Computed values

a-Sb-Se (50 at.% Se, balance Sb); r2SCAN+rVV10 (remark: a learned potential made the glass; this method failed its lab check; its conductivities tend to be low); vibrational thermal conductivity at 600 K in the Allen–Feldman model 0.172 W m-1 K-1
a-Ge₀.₄₁Te₀.₃₉As₀.₂; r2SCAN+rVV10 (remark: a learned potential made the glass; this method failed its lab check; its conductivities tend to be low); vibrational thermal conductivity at 600 K in the Allen–Feldman model 0.165 W m-1 K-1
a-Se₀.₃₉Ga₀.₂₉As₀.₂₁Ge₀.₁₁; r2SCAN+rVV10 (remark: a learned potential made the glass; this method failed its lab check; its conductivities tend to be low); vibrational thermal conductivity at 100 K in the Allen–Feldman model 0.199 W m-1 K-1; vibrational thermal conductivity at 150 K in the Allen–Feldman model 0.219 W m-1 K-1; vibrational thermal conductivity at 200 K in the Allen–Feldman model 0.227 W m-1 K-1; vibrational thermal conductivity at 250 K in the Allen–Feldman model 0.231 W m-1 K-1; vibrational thermal conductivity at 400 K in the Allen–Feldman model 0.236 W m-1 K-1; vibrational thermal conductivity at 500 K in the Allen–Feldman model 0.238 W m-1 K-1
a-Si₀.₅₃Al₀.₄Zr₀.₀₇O₁.₈; r2SCAN+rVV10 (remark: a learned potential made the glass; this method failed its lab check; its conductivities tend to be low); vibrational thermal conductivity at 100 K in the Allen–Feldman model 0.429 W m-1 K-1; vibrational thermal conductivity at 150 K in the Allen–Feldman model 0.620 W m-1 K-1; vibrational thermal conductivity at 200 K in the Allen–Feldman model 0.755 W m-1 K-1; vibrational thermal conductivity at 250 K in the Allen–Feldman model 0.854 W m-1 K-1; vibrational thermal conductivity at 400 K in the Allen–Feldman model 1.02 W m-1 K-1; vibrational thermal conductivity at 500 K in the Allen–Feldman model 1.08 W m-1 K-1
a-Se₀.₃₈Sb₀.₂₂Ge₀.₂₁As₀.₁₉; r2SCAN+rVV10 (remark: a learned potential made the glass; this method failed its lab check; its conductivities tend to be low); vibrational thermal conductivity at 100 K in the Allen–Feldman model 0.146 W m-1 K-1; vibrational thermal conductivity at 150 K in the Allen–Feldman model 0.154 W m-1 K-1; vibrational thermal conductivity at 200 K in the Allen–Feldman model 0.158 W m-1 K-1; vibrational thermal conductivity at 250 K in the Allen–Feldman model 0.159 W m-1 K-1; vibrational thermal conductivity at 400 K in the Allen–Feldman model 0.161 W m-1 K-1; vibrational thermal conductivity at 500 K in the Allen–Feldman model 0.162 W m-1 K-1
a-Sc₀.₅Y₀.₅O₁.₅; r2SCAN+rVV10 (remark: a learned potential made the glass; this method failed its lab check; its conductivities tend to be low); vibrational thermal conductivity at 100 K in the Allen–Feldman model 0.513 W m-1 K-1; vibrational thermal conductivity at 150 K in the Allen–Feldman model 0.725 W m-1 K-1; vibrational thermal conductivity at 200 K in the Allen–Feldman model 0.869 W m-1 K-1; vibrational thermal conductivity at 250 K in the Allen–Feldman model 0.965 W m-1 K-1; vibrational thermal conductivity at 400 K in the Allen–Feldman model 1.11 W m-1 K-1; vibrational thermal conductivity at 500 K in the Allen–Feldman model 1.15 W m-1 K-1
amorphous Ge34Si23Se43; r2SCAN+rVV10 (remark: a learned potential made the glass; this method failed its lab check; its conductivities tend to be low); vibrational thermal conductivity at 600 K in the Allen–Feldman model 0.213 W m-1 K-1
a-Sb₀.₄₅Ge₀.₂₅Te₀.₁₆Se₀.₁₄; r2SCAN+rVV10 (remark: a learned potential made the glass; this method failed its lab check; its conductivities tend to be low); vibrational thermal conductivity at 100 K in the Allen–Feldman model 0.149 W m-1 K-1; vibrational thermal conductivity at 150 K in the Allen–Feldman model 0.155 W m-1 K-1; vibrational thermal conductivity at 200 K in the Allen–Feldman model 0.158 W m-1 K-1; vibrational thermal conductivity at 250 K in the Allen–Feldman model 0.159 W m-1 K-1; vibrational thermal conductivity at 400 K in the Allen–Feldman model 0.160 W m-1 K-1; vibrational thermal conductivity at 500 K in the Allen–Feldman model 0.161 W m-1 K-1
a-Si-C (22 at.% C, balance Si, ρ = 2.515 g/cm³); r2SCAN+rVV10 (remark: a learned potential made the glass; this method failed its lab check; its conductivities tend to be low); vibrational thermal conductivity at 600 K in the Allen–Feldman model 0.846 W m-1 K-1
a-Si₀.₄₆S₀.₄Te₀.₁₄; r2SCAN+rVV10 (remark: a learned potential made the glass; this method failed its lab check; its conductivities tend to be low); vibrational thermal conductivity at 100 K in the Allen–Feldman model 0.155 W m-1 K-1; vibrational thermal conductivity at 150 K in the Allen–Feldman model 0.181 W m-1 K-1; vibrational thermal conductivity at 200 K in the Allen–Feldman model 0.196 W m-1 K-1; vibrational thermal conductivity at 250 K in the Allen–Feldman model 0.206 W m-1 K-1; vibrational thermal conductivity at 400 K in the Allen–Feldman model 0.219 W m-1 K-1; vibrational thermal conductivity at 500 K in the Allen–Feldman model 0.223 W m-1 K-1
a-Si₀.₆₅Ge₀.₁₅B₀.₁₁La₀.₀₉O₁.₉; r2SCAN+rVV10 (remark: a learned potential made the glass; this method failed its lab check; its conductivities tend to be low); vibrational thermal conductivity at 100 K in the Allen–Feldman model 0.376 W m-1 K-1; vibrational thermal conductivity at 150 K in the Allen–Feldman model 0.492 W m-1 K-1; vibrational thermal conductivity at 200 K in the Allen–Feldman model 0.570 W m-1 K-1; vibrational thermal conductivity at 250 K in the Allen–Feldman model 0.626 W m-1 K-1; vibrational thermal conductivity at 400 K in the Allen–Feldman model 0.728 W m-1 K-1; vibrational thermal conductivity at 500 K in the Allen–Feldman model 0.766 W m-1 K-1
a-Ta₀.₆₁Ti₀.₂₈Hf₀.₁₁O₂.₃₁; r2SCAN+rVV10 (remark: a learned potential made the glass; this method failed its lab check; its conductivities tend to be low); vibrational thermal conductivity at 100 K in the Allen–Feldman model 0.358 W m-1 K-1; vibrational thermal conductivity at 150 K in the Allen–Feldman model 0.492 W m-1 K-1; vibrational thermal conductivity at 200 K in the Allen–Feldman model 0.593 W m-1 K-1; vibrational thermal conductivity at 250 K in the Allen–Feldman model 0.669 W m-1 K-1; vibrational thermal conductivity at 400 K in the Allen–Feldman model 0.800 W m-1 K-1; vibrational thermal conductivity at 500 K in the Allen–Feldman model 0.843 W m-1 K-1
a-Si₀.₉₃Sr₀.₀₇O₁.₉₃; r2SCAN+rVV10 (remark: a learned potential made the glass; the cells have voids; this method failed its lab check; its conductivities tend to be low); vibrational thermal conductivity at 100 K in the Allen–Feldman model 0.429 W m-1 K-1; vibrational thermal conductivity at 150 K in the Allen–Feldman model 0.595 W m-1 K-1; vibrational thermal conductivity at 200 K in the Allen–Feldman model 0.711 W m-1 K-1; vibrational thermal conductivity at 250 K in the Allen–Feldman model 0.795 W m-1 K-1; vibrational thermal conductivity at 400 K in the Allen–Feldman model 0.948 W m-1 K-1; vibrational thermal conductivity at 500 K in the Allen–Feldman model 1.00 W m-1 K-1
a-Sn₀.₃₉Zn₀.₃₉Ga₀.₂₂O₁.₅; r2SCAN+rVV10 (remark: a learned potential made the glass; this method failed its lab check; its conductivities tend to be low); vibrational thermal conductivity at 100 K in the Allen–Feldman model 0.464 W m-1 K-1; vibrational thermal conductivity at 150 K in the Allen–Feldman model 0.615 W m-1 K-1; vibrational thermal conductivity at 200 K in the Allen–Feldman model 0.719 W m-1 K-1; vibrational thermal conductivity at 250 K in the Allen–Feldman model 0.790 W m-1 K-1; vibrational thermal conductivity at 400 K in the Allen–Feldman model 0.901 W m-1 K-1; vibrational thermal conductivity at 500 K in the Allen–Feldman model 0.934 W m-1 K-1
a-Zn₀.₆₅In₀.₃₅Ox; r2SCAN+rVV10 (remark: a learned potential made the glass; this method failed its lab check; its conductivities tend to be low); vibrational thermal conductivity at 100 K in the Allen–Feldman model 0.471 W m-1 K-1; vibrational thermal conductivity at 150 K in the Allen–Feldman model 0.605 W m-1 K-1; vibrational thermal conductivity at 200 K in the Allen–Feldman model 0.694 W m-1 K-1; vibrational thermal conductivity at 250 K in the Allen–Feldman model 0.755 W m-1 K-1; vibrational thermal conductivity at 400 K in the Allen–Feldman model 0.844 W m-1 K-1; vibrational thermal conductivity at 500 K in the Allen–Feldman model 0.869 W m-1 K-1
amorphous silicon-carbon-hydrogen (46 at.% Si, 47 at.% C and 7 at.% H, ρ = 2.672 g/cm³); r2SCAN+rVV10 (remark: a learned potential made the glass; this method failed its lab check; its conductivities tend to be low); vibrational thermal conductivity at 600 K in the Allen–Feldman model 1.54 W m-1 K-1
a-Hf₀.₃₂La₀.₃Si₀.₂₂Al₀.₁₆O₁.₇₇; r2SCAN+rVV10 (remark: a learned potential made the glass; this method failed its lab check; its conductivities tend to be low); vibrational thermal conductivity at 100 K in the Allen–Feldman model 0.349 W m-1 K-1; vibrational thermal conductivity at 150 K in the Allen–Feldman model 0.475 W m-1 K-1; vibrational thermal conductivity at 200 K in the Allen–Feldman model 0.567 W m-1 K-1; vibrational thermal conductivity at 250 K in the Allen–Feldman model 0.633 W m-1 K-1; vibrational thermal conductivity at 400 K in the Allen–Feldman model 0.739 W m-1 K-1; vibrational thermal conductivity at 500 K in the Allen–Feldman model 0.772 W m-1 K-1
a-Ga₀.₄₅In₀.₄₅Zn₀.₁Ox; r2SCAN+rVV10 (remark: a learned potential made the glass; this method failed its lab check; its conductivities tend to be low); vibrational thermal conductivity at 100 K in the Allen–Feldman model 0.465 W m-1 K-1; vibrational thermal conductivity at 150 K in the Allen–Feldman model 0.613 W m-1 K-1; vibrational thermal conductivity at 200 K in the Allen–Feldman model 0.713 W m-1 K-1; vibrational thermal conductivity at 250 K in the Allen–Feldman model 0.781 W m-1 K-1; vibrational thermal conductivity at 400 K in the Allen–Feldman model 0.885 W m-1 K-1; vibrational thermal conductivity at 500 K in the Allen–Feldman model 0.916 W m-1 K-1
a-Hf₀.₆₃La₀.₃₇O₁.₈₁; r2SCAN+rVV10 (remark: a learned potential made the glass; this method failed its lab check; its conductivities tend to be low); vibrational thermal conductivity at 100 K in the Allen–Feldman model 0.416 W m-1 K-1; vibrational thermal conductivity at 150 K in the Allen–Feldman model 0.558 W m-1 K-1; vibrational thermal conductivity at 200 K in the Allen–Feldman model 0.661 W m-1 K-1; vibrational thermal conductivity at 250 K in the Allen–Feldman model 0.732 W m-1 K-1; vibrational thermal conductivity at 400 K in the Allen–Feldman model 0.842 W m-1 K-1; vibrational thermal conductivity at 500 K in the Allen–Feldman model 0.875 W m-1 K-1
a-In₀.₄₆Zn₀.₃₅Sn₀.₁₉Ox; r2SCAN+rVV10 (remark: a learned potential made the glass; this method failed its lab check; its conductivities tend to be low); vibrational thermal conductivity at 100 K in the Allen–Feldman model 0.453 W m-1 K-1; vibrational thermal conductivity at 150 K in the Allen–Feldman model 0.594 W m-1 K-1; vibrational thermal conductivity at 200 K in the Allen–Feldman model 0.691 W m-1 K-1; vibrational thermal conductivity at 250 K in the Allen–Feldman model 0.757 W m-1 K-1; vibrational thermal conductivity at 400 K in the Allen–Feldman model 0.857 W m-1 K-1; vibrational thermal conductivity at 500 K in the Allen–Feldman model 0.886 W m-1 K-1
a-Si₀.₅₅Y₀.₄B₀.₀₅O₁.₇₈; r2SCAN+rVV10 (remark: a learned potential made the glass; this method failed its lab check; its conductivities tend to be low); vibrational thermal conductivity at 100 K in the Allen–Feldman model 0.395 W m-1 K-1; vibrational thermal conductivity at 150 K in the Allen–Feldman model 0.523 W m-1 K-1; vibrational thermal conductivity at 200 K in the Allen–Feldman model 0.608 W m-1 K-1; vibrational thermal conductivity at 250 K in the Allen–Feldman model 0.668 W m-1 K-1; vibrational thermal conductivity at 400 K in the Allen–Feldman model 0.770 W m-1 K-1; vibrational thermal conductivity at 500 K in the Allen–Feldman model 0.807 W m-1 K-1
a-Hf₀.₆₅Mg₀.₁₈Al₀.₁₇O₁.₇₄; r2SCAN+rVV10 (remark: a learned potential made the glass; this method failed its lab check; its conductivities tend to be low); vibrational thermal conductivity at 600 K in the Allen–Feldman model 1.00 W m-1 K-1
amorphous Al73Ta27 oxide; r2SCAN+rVV10 (remark: a learned potential made the glass; this method failed its lab check; its conductivities tend to be low); vibrational thermal conductivity at 100 K in the Allen–Feldman model 0.405 W m-1 K-1; vibrational thermal conductivity at 150 K in the Allen–Feldman model 0.617 W m-1 K-1; vibrational thermal conductivity at 200 K in the Allen–Feldman model 0.781 W m-1 K-1; vibrational thermal conductivity at 250 K in the Allen–Feldman model 0.903 W m-1 K-1; vibrational thermal conductivity at 400 K in the Allen–Feldman model 1.11 W m-1 K-1; vibrational thermal conductivity at 500 K in the Allen–Feldman model 1.18 W m-1 K-1
a-Al₀.₇₂Sr₀.₂₈O₁.₃₆; r2SCAN+rVV10 (remark: a learned potential made the glass; this method failed its lab check; its conductivities tend to be low); vibrational thermal conductivity at 600 K in the Allen–Feldman model 1.11 W m-1 K-1
a-Ta₀.₆₄Hf₀.₃₆O₂.₃₂; r2SCAN+rVV10 (remark: a learned potential made the glass; this method failed its lab check; its conductivities tend to be low); vibrational thermal conductivity at 100 K in the Allen–Feldman model 0.353 W m-1 K-1; vibrational thermal conductivity at 150 K in the Allen–Feldman model 0.470 W m-1 K-1; vibrational thermal conductivity at 200 K in the Allen–Feldman model 0.556 W m-1 K-1; vibrational thermal conductivity at 250 K in the Allen–Feldman model 0.620 W m-1 K-1; vibrational thermal conductivity at 400 K in the Allen–Feldman model 0.731 W m-1 K-1; vibrational thermal conductivity at 500 K in the Allen–Feldman model 0.768 W m-1 K-1
amorphous Ti13Te87 oxide; r2SCAN+rVV10 (remark: a learned potential made the glass; this method failed its lab check; its conductivities tend to be low); vibrational thermal conductivity at 600 K in the Allen–Feldman model 0.655 W m-1 K-1
a-Sn₀.₇Si₀.₁₆Zn₀.₁₄O₁.₈₆; r2SCAN+rVV10 (remark: a learned potential made the glass; this method failed its lab check; its conductivities tend to be low); vibrational thermal conductivity at 100 K in the Allen–Feldman model 0.404 W m-1 K-1; vibrational thermal conductivity at 150 K in the Allen–Feldman model 0.533 W m-1 K-1; vibrational thermal conductivity at 200 K in the Allen–Feldman model 0.621 W m-1 K-1; vibrational thermal conductivity at 250 K in the Allen–Feldman model 0.682 W m-1 K-1; vibrational thermal conductivity at 400 K in the Allen–Feldman model 0.778 W m-1 K-1; vibrational thermal conductivity at 500 K in the Allen–Feldman model 0.807 W m-1 K-1
a-Hf₀.₇₇Si₀.₀₉Zr₀.₀₉Ta₀.₀₅O₂.₀₂; r2SCAN+rVV10 (remark: a learned potential made the glass; this method failed its lab check; its conductivities tend to be low); vibrational thermal conductivity at 600 K in the Allen–Feldman model 0.997 W m-1 K-1
a-Ta₀.₇₁Bi₀.₂₉O₂.₂₁; r2SCAN+rVV10 (remark: a learned potential made the glass; this method failed its lab check; its conductivities tend to be low); vibrational thermal conductivity at 100 K in the Allen–Feldman model 0.325 W m-1 K-1; vibrational thermal conductivity at 150 K in the Allen–Feldman model 0.437 W m-1 K-1; vibrational thermal conductivity at 200 K in the Allen–Feldman model 0.522 W m-1 K-1; vibrational thermal conductivity at 250 K in the Allen–Feldman model 0.584 W m-1 K-1; vibrational thermal conductivity at 400 K in the Allen–Feldman model 0.688 W m-1 K-1; vibrational thermal conductivity at 500 K in the Allen–Feldman model 0.722 W m-1 K-1
a-Al₀.₈₆Hf₀.₁₄O₁.₅₇; r2SCAN+rVV10 (remark: a learned potential made the glass; this method failed its lab check; its conductivities tend to be low); vibrational thermal conductivity at 100 K in the Allen–Feldman model 0.451 W m-1 K-1; vibrational thermal conductivity at 150 K in the Allen–Feldman model 0.729 W m-1 K-1; vibrational thermal conductivity at 200 K in the Allen–Feldman model 0.950 W m-1 K-1; vibrational thermal conductivity at 250 K in the Allen–Feldman model 1.12 W m-1 K-1; vibrational thermal conductivity at 400 K in the Allen–Feldman model 1.40 W m-1 K-1; vibrational thermal conductivity at 500 K in the Allen–Feldman model 1.49 W m-1 K-1
a-Ti₀.₅₄Nb₀.₄Hf₀.₀₆O₂.₂; r2SCAN+rVV10 (remark: a learned potential made the glass; this method failed its lab check; its conductivities tend to be low); vibrational thermal conductivity at 100 K in the Allen–Feldman model 0.469 W m-1 K-1; vibrational thermal conductivity at 150 K in the Allen–Feldman model 0.667 W m-1 K-1; vibrational thermal conductivity at 200 K in the Allen–Feldman model 0.811 W m-1 K-1; vibrational thermal conductivity at 250 K in the Allen–Feldman model 0.914 W m-1 K-1; vibrational thermal conductivity at 400 K in the Allen–Feldman model 1.08 W m-1 K-1; vibrational thermal conductivity at 500 K in the Allen–Feldman model 1.14 W m-1 K-1
a-Se₀.₄₅Te₀.₄Ge₀.₁As₀.₀₅; r2SCAN+rVV10 (remark: a learned potential made the glass; this method failed its lab check; its conductivities tend to be low); vibrational thermal conductivity at 100 K in the Allen–Feldman model 0.119 W m-1 K-1; vibrational thermal conductivity at 150 K in the Allen–Feldman model 0.124 W m-1 K-1; vibrational thermal conductivity at 200 K in the Allen–Feldman model 0.125 W m-1 K-1; vibrational thermal conductivity at 250 K in the Allen–Feldman model 0.126 W m-1 K-1; vibrational thermal conductivity at 400 K in the Allen–Feldman model 0.127 W m-1 K-1; vibrational thermal conductivity at 500 K in the Allen–Feldman model 0.128 W m-1 K-1